First-principles data

Calculations on a neutral Pu vacancy in PuWC2 [Pnma] (32-atom host supercell, chemical potentials taken from the elemental phases) with MS0 (remark: doubtful: it includes the strain energy of another functional's geometry) yield a formation energy of 5.64 eV.